Computed values

Within DFT-PBEsol, Hg4Te3S (P-43m, cubic) is found to have a K0 of 45 GPa.